Calculated properties

With r2SCAN+rVV10, we obtain for the Pt(111)/Ni3B(010) interface a work of separation of 4.50 J/m², a shortest distance across of 2.35 Å and a contact potential of 0.896 eV. Calculations on R-3c AlF3(10-14) on F-43m BeS(110) with r2SCAN+rVV10 yield a work of separation of 1.08 J/m², a shortest distance across of 1.57 Å and an interface dipole of 1.95 eV. Calculations on GaP(100) with a TiSi overlayer with r²SCAN yield an interface energy of 0.674 J/m². With r2SCAN+rVV10, we obtain for the MgAl2C2(0001)/Al4C3(0001) interface a work of separation of 2.88 J/m², a shortest distance across of 2.13 Å and an interface dipole of 0.294 eV. With a dielectric-dependent hybrid+SOC, we obtain for the La0.5Y0.5Al0.25Sc0.75O3–BaxSr1−xTiO3 (x = 0.5) heterointerface on Sr0.5Pb0.5TiO3(001) a hole barrier from the first layer into the second of -0.292 eV, a calculated first layer's gap of 6.43 eV and a calculated second layer's gap of 3.29 eV. Calculations on the TiAlN2(001) [rock salt (100)]/Mg2Sn(111) interface with r2SCAN+rVV10 yield a shortest distance across of 2.24 Å and an interface dipole of -1.37 eV. With r²SCAN, we obtain for Ga2AsSb(110) with a Ru overlayer an interface energy of 0.856 J/m². Calculations on Pnma LaYO3(100) on P4/nmm SrHCl(001) with r2SCAN+rVV10 with HSE06 band edges yield a valence offset (film less substrate) of -0.521 eV and a conduction offset (film less substrate) of 0.794 eV.